First-principles data

compound  space group  case  functional  remark  result
ordered Ga₀.₆₂₅Al₀.₃₇₅P  Cm  neutral V_Ga (site 1 of 5), 32-atom cell, from the pure elements  r²SCAN+D3(BJ)  -  formation energy 4.79 eV
Sn₂CuAu₂Ni  Immm  (1 0 0) facet, 7.9 Å film  r²SCAN+rVV10  doubtful: it includes the strain energy of another functional's geometry  surface energy 1.15 J/m2